Q: What does HSE give for Co_Ga in monoclinic ZnGaInO₄ [P2/m] (no cation disorder, net spin moment per supercell 3 μB in charge state +1 and 4 μB in charge state 0) (remark: the spin is unsure; such values missed their lab check)?
A: The ħΩ (charge +1, +1/0 configuration coordinate) is 41 meV, the ΔE_rel at q = 0, initial geometry q = +1 is 1.02 eV, the Huang–Rhys factor S for relaxation in charge state 0 from the geometry of charge state +1 is 22, the ħΩ (charge 0, +1/0 configuration coordinate) is 42 meV and the spectral width of the emission at T = 0 K (e⁻ capture, initial q = +1) is 0.56 eV.

Task: estimate the PBEsol ΔSCF on r2SCAN+rVV10 geometries result for a surface Ru atom (bonded to 6 Al and 4 Ru, and to P of the adsorbate; level with the adsorbate-free surface's top heavy atom; one of 2 alike) beside reacted PCl3 (split into P (on Al and Ru) and 3 × Cl (on Al and Ru)) on bare RuAl(110) (coverage 1.00 per nm²) (remark: its lab check passed, but had no case like this; other products may be lower).
Answer: ΔBE(Ru 3d5/2) vs. the substrate peak 0.32 eV

Task: estimate the r2SCAN+rVV10 result for a 5-layer stack of WSe2 in AbA BaB CbC BaB AbA stacking (sites labeled bottom to top, uppercase for anions and lowercase for cations) (remark: not checked against measurements).
Answer: Eb per interface 22.21 meV Å⁻², change in electrostatic potential from the bottom vacuum to the top vacuum 0.0 mV and out-of-plane 2D polarization (positive upward) 0.000 pC/m

Q: What does r2SCAN+rVV10 give for an inhibitor layer of acetylacetone (enol) (bound by Hacac + OH* → C5H7O2* + H2O) on amorphous TiO₂ with 4.1 OH per 100 Å² of surface (1.46 nm² surface unit cell, packing density 0.7 molecules/nm²) (remark: one patch of a glass that a learned potential made; sensitive to the site)?
A: The average length of the O–Ti bonds anchoring the molecules to the surface is 1.99 Å, the average Bader partial charge of the largest surface-bound fragment of a molecule is -0.54 e and the supercell dipole moment change from the uninhibited surface, positive when the positive end points to the vacuum is 0.57 e Å.

Q: What does r2SCAN + T-matrix and Boltzmann transport give for Be_Al in B3 AlSb (-1 charge state, 1 × 10²⁰ defects per cm³, excluding phonon scattering by free carriers) (remark: this method missed its lab check on dopants that give free carriers)?
A: The average mass-only phonon-defect scattering rate at 0.5 THz is 0.0015 ns⁻¹, the average mass-only phonon-defect scattering rate at 1 THz is 0.028 ns⁻¹, the average mass-only phonon-defect scattering rate at 1.5 THz is 0.25 ns⁻¹, the average mass-only phonon-defect scattering rate at 2 THz is 1.4 ns⁻¹ and the average mass-only phonon-defect scattering rate at 3 THz is 2.3 ns⁻¹.

Task: estimate the r²SCAN result for interstitial hydrogen in amorphous indium gallium oxide (In:Ga = 2:1) (180-atom supercell, sample 4, EF at the CBM, referenced to ½H₂) (remark: a learned potential made the glass; the activation energy is too high, to judge by measurements).
Answer: E_f + Em (lowest formation energy, long-range migration barrier), q = +1 -0.02 eV

Q: What does LAK on r2SCAN geometries give for F-43m GaAs with [Mg_Ga] = 1.4×10²¹ cm⁻³ (6.25% of Ga sites) (periodic charge-neutral doping, pristine r2SCAN lattice constants, SOC not included) (remark: the same calculation in HSE06 missed its lab check)?
A: The computed band-gap change ΔEg for jellium hole doping of the pure host to the same carrier concentration is 0.001 eV, the increase in the optical gap ΔEg,opt (undoped host, equal hole density in jellium) is 0.626 eV, the conductivity effective mass of the undoped host with an equal hole concentration in jellium is 0.456 m₀ and the unscreened plasma energy Ep of the host crystal with the same hole density compensated by jellium instead of dopant ions is 2.04 eV.

Q: What does r²SCAN give for Si₃Ge (P-4m2) with a substitutional As concentration of 1.9×10²⁰/cm³ (1.56% of Ge lattice sites) (ordered alloy phase, periodic dopants in the neutral charge state, undoped r2SCAN lattice vectors, spin-orbit effects omitted) (remark: not checked against measurements)?
A: The number of delocalised electrons contributed per dopant is 1.

Task: estimate the GGA-PBEsol result for the band of the scissor of NH2 bonded to N (mixed with the wag of NH2 bonded to N; one mode per cell) at the reacting site after the step N-MoF5* + N2H4 → N-MoF4(NHNH2)* + HF (earlier: MoF6 binds at N-H and loses F as HF; one surface proton had also moved) on β-Si3N4(0001) with 6.0 NH2 and 6.0 NH per nm² (1.5 nm² cell) (remark: such values missed their lab check in r2SCAN+rVV10; the product may have lower forms).
Answer: ω_harm 1544 cm⁻¹

Q: What does r2SCAN+rVV10 with PBEsol's Born charges and ε∞ give for the RP-type layered perovskite Sr₃Ti₂O₇ (single-domain I4/mmm phase at 0 K, (001) thin film with +0.5% in-plane biaxial strain, axes as in the undistorted RP cell, a ≤ b, strain held fixed) (remark: this method missed its lab check)?
A: The average total (electronic + ionic) dielectric constant is 164, the out-of-plane ε(0) is 26.8, the static dielectric constant ε0 in the a direction is 233, the εb(0) is 233 and the static dielectric constant along c is 26.8.

Q: What does ωB97M-V/SMD//B3LYP-D4 give for the second Si–N cleavage intermediate of Si(OH)F₂-NHSiH₃ (SiN_x cluster model) in aqueous medium with HF as the attacking reagent (3 further explicit waters, etchant at 1 mol/L, associative path; at this point: adduct)?
A: The Wiberg bond index of the Si–N bond to the leaving group is 0.43, the IAO net charge q(Si) of the central atom is 2.01 e and the charge of the departing N atom in the intrinsic atomic orbital basis is -0.94 e.

Task: estimate the r²SCAN result for an O vacancy with added F near the interface of amorphous Al2O3 on amorphous InGaZnO4 (1.4 Å into the amorphous Al2O3 from interface 2) (remark: one site in one model; a nearby site is lower; a lower state of another sort isn't counted; a lower structure may be missing; not checked against measurements).
Answer: reaction energy for defect passivation using F₂ molecules as source or sink of atoms, Fermi level at the middle of the amorphous InGaZnO₄ band gap (exothermic negative) -4.01 eV and ΔE of the reaction defect + HF → passivated defect + 1/2 H₂ at EF = midgap of amorphous InGaZnO₄ (ΔE < 0 exothermic) -1.19 eV

Task: estimate the RPBE//r2SCAN+rVV10 result for initially bare NiAl(110), after adsorbing 4.3 S per nm² (0.92 nm² cell) (remark: r2SCAN+rVV10 missed its lab check on level shifts).
Answer: work function Φ 4.89 eV and modification-induced work function change, ΔΦ 0.27 eV

Q: What does LAK on r2SCAN geometries give for a Zn atom (bonded to 4 O; 2.91 Å from the defect) at an O vacancy holding one H (charge +1; as H on metal; the missing O was bonded to 2 Ga and 2 Zn; nearest metals Ga at 1.7 Å, Zn at 2.5 Å, Zn at 2.7 Å, Zn at 3.4 Å and Ga at 3.6 Å) in non-crystalline Ga-Zn oxide of metal composition Ga:Zn = 1:2 (remark: such values missed their lab check; a learned potential made the glass; includes a lasting rearrangement of the glass)?
A: The C_Q(⁶⁷Zn) is 35.2 MHz.

Q: What does ωB97M-V//ωB97X-D3(BJ) give for gaseous ZrBr⁻ (anion of: zirconium monobromide)?
A: The multiplicity of the most stable spin state is 3.

Task: estimate the PBE0-D3(BJ)//ωB97X-D3(BJ) result for the unimolecular decomposition of SiH₂=NH to SiHNH + H in the gas phase (parent molecule: silanimine) (remark: not checked against measurements).
Answer: bond dissociation energy D_0 3.24 eV

Q: What does CCSD(T) with measured sublimation enthalpies give for the reaction MoCl5(g) + 5 Zn(C2H5)2(g) → Mo(s) + 5 Zn(C2H5)Cl(g) + 5 C2H4(g) + 5/2 H2(g)?
A: The ΔH_rxn(298 K) is -2.21 eV.

Q: What does r²SCAN give for P_Al in monoclinic Al₇ScN₈ [Cm] (atomically ordered alloy, substitution at the 2a Wyckoff site, 4 neighbouring N atoms, average site–N distance 1.91 Å)?
A: The QTAIM charge of the P atom with the defect in the +2 charge state is 3.45 e, the QTAIM charge of the P atom with the defect in the 0 charge state is 1.93 e, the QTAIM charge of the P atom with the defect in the -1 charge state is 1.26 e, the QTAIM charge of the P atom with the defect in the -2 charge state is 0.61 e and the QTAIM charge of the P atom with the defect in the -4 charge state is -0.81 e.

Task: estimate the PBEsol (partly with r2SCAN force constants) + T-matrix result for Cu_Al in zinc-blende AlAs (charge state -2) (remark: not checked against measurements; the defect's scattering is probably a little low; a weak resonance can come from the cell's size).
Answer: ν_res for phonon scattering 1.9 THz

Task: estimate the ωB97M-V//ωB97X-D3(BJ) result for the gas-phase dissociative ionization e⁻ + PMe2 → PMe + CH3⁺ + 2 e⁻ (remark: not checked against measurements).
Answer: thermochemical threshold at 0 K 12.69 eV

Q: What does optB88-vdW//rev-vdW-DF2 give for the decomposition of surface-bound CH₃CCH to surface-bound CH₃C and CH on aluminum-terminated Al₃Ti(110) (remark: not checked against measurements)?
A: The ΔE of reaction with adsorbates at infinite separation is 0.25 eV.

Q: What does r2SCAN on HSE06 geometries give for Al_La in A-La₂O₃ (charge -1, spin 1/2, about Cs symmetry, nucleus: La with 7 O at 2.35 to 2.70 Å, 6.81 Å from the atom with the most spin) (remark: hardly checked against measurements for such a metal; the cell is far too small for this state; the orbital term is left out, and may be large; the isotropic part lacks core polarization)?
A: The isotropic hyperfine constant a_iso of ¹³⁹La is 13.0 MHz and the b(¹³⁹La) (A∥ = a_iso + 2b) is -0.31 MHz.

Task: estimate the PBE0-D3(BJ)/SMD//B3LYP-D4 result for acid attack by H₃O⁺ on the phosphosilicate glass (PSG) model cluster SiF₃-OPO(OH)₂ in water with hydrolysis of the Si–O bond (with 3 extra explicit water molecules and 1 M etchant, via an associative route) (remark: this method missed its lab check; probably too high, as the hydronium must stay beside the bond).
Answer: largest free energy barrier at 25 °C measured from the reactants or any preceding on- or off-pathway minimum 29.9 kJ mol⁻¹ and per-bond log10 TST rate (rate in s⁻¹) for 1 M etchant at T = 25 °C 7.5

Task: estimate the ωB97X-D3(BJ) result for gaseous PBr3 (name: phosphorus tribromide).
Answer: harm. freq. (mode 1/6, ascending) 117 cm⁻¹, harm. freq. (mode 2/6, ascending) 117 cm⁻¹, harm. freq. (mode 3/6, ascending) 168 cm⁻¹, harm. freq. (mode 4/6, ascending) 419 cm⁻¹, harm. freq. (mode 5/6, ascending) 429 cm⁻¹ and harm. freq. (mode 6/6, ascending) 429 cm⁻¹

Task: estimate the DLPNO-CCSD(T)/CBS//B3LYP-D4 plus ωB97M-V/SMD solvation result for the aqueous oxidation of the Si-H bond of Si(SiH3)(CH3)(OH)-H (a cluster model of silicon with carbon) by HO2⁻ (stepwise oxidation mechanism, 3 additional explicit waters, etchant concentration 1 mol/L) (remark: this method missed its lab check).
Answer: Gibbs free energy of the reactant complex relative to the separated reactants at 25 °C -6.1 kJ mol⁻¹, ΔG(INT) vs. separated reactants (adduct, 25 °C) 15.5 kJ mol⁻¹, relative Gibbs energy of TS2 at 25 °C (forming H-O, breaking Si-H and O-O, transferring H, separated reactants = 0) 47.7 kJ mol⁻¹ and Gibbs free energy of the product complex relative to the separated reactants at 25 °C -449.4 kJ mol⁻¹

Q: What does HSE give for N on O's site next to a vacancy of Zn in wurtzite ZnO [P63mc] (charge 0, spin 1/2, about C1 symmetry, nucleus: N with 1 O at 1.37 Å and 2 Zn at 1.99 Å, part of the defect and with the most spin) (remark: this charge is never the stable one)?
A: The ¹⁴N isotropic hyperfine coupling constant is 41.6 MHz, the ¹⁴N anisotropic hyperfine constant b (A∥ = a + 2b) is 36.2 MHz, the e²Qq/h (¹⁴N) is -5.68 MHz, the ηQ is 0.73, the atomic spin population (Voronoi partitioning) is 0.709 electrons and the spin-up minus spin-down s occupation in the atom's PAW sphere is 0.023 electrons.

Q: What does rev-vdW-DF2//r2SCAN+rVV10 give for the reaction LaCl* + F* + SiCl4(g) → LaCl2* + SiFCl3(g) at a top La atom (originally bonded to 9 F) on LaF₃(0001) (cell area 1.33 nm²) (remark: not checked against measurements)?
A: The reaction energy for uptake of the ligand is -0.56 eV.

Task: estimate the r²SCAN result for N on Ga's site in wurtzite GaN [P63mc] (charge +2, Cs symmetry, local vibrational mode: the highest of 7, mainly a stretch of N-N).
Answer: harmonic vibrational wavenumber 1153 cm⁻¹, harmonic wavenumber after ¹⁴N → ¹⁵N isotopic substitution at the defect N atom 1130 cm⁻¹ and harmonic frequency with ¹⁵N substituted for ¹⁴N at an N site 1.30 Å from the defect N atom 1140 cm⁻¹

Task: estimate the r2SCAN+rVV10 result for a rearranged, otherwise clean β-Ga₂O₃(010) slab with HF adsorbed at an areal density of 15.3 nm⁻² (cell area 1.37 nm²) (remark: a rebuilt layer, which a real surface needn't reach; from a provisional projection).
Answer: initial-state average ICOHP of the back bonds to Ga left unbroken, for surface O that gains 1 added H neighbours -5.41 eV and average O-Ga back-bond ICOHP after surface modification (unbroken bonds, surface O with 1 added H) -5.31 eV

Task: estimate the harmonic transition-state theory on optB88-vdW//rev-vdW-DF2 result for loss of one Cl atom from adsorbed TaCl₄ to the surface, forming TaCl₃* and Cl*, on Al-terminated Al₃Ta(110) (remark: the same calculation in rev-vdW-DF2 missed its lab check on barriers).
Answer: log₁₀(k_−1/s⁻¹), reverse step, per site with θ = 1 for each reacting adsorbate, T = 300 °C 8.4

Task: estimate the ωB97M-V//r2SCAN+rVV10 result for the reaction Al* + F* + Ga(NMe2)3(g) → Al(NMe2)* + GaF(NMe2)2(g) at a top Al atom (originally bonded to 3 O and 3 F) on fluorinated α-Al2O3(0001), with 15.3 F per nm² (1.37 nm² cell) (remark: not checked against measurements).
Answer: reaction energy for uptake of the ligand 1.17 eV

Q: What does r2SCAN+rVV10//rev-vdW-DF2 give for CH₃N(CH₂)NH₂* → CH₃N(CH)NH₂* + H* on Ni(111) (remark: the same calculation in rev-vdW-DF2 missed its lab check)?
A: The forward activation barrier from the adsorbed reactant is 0.65 eV.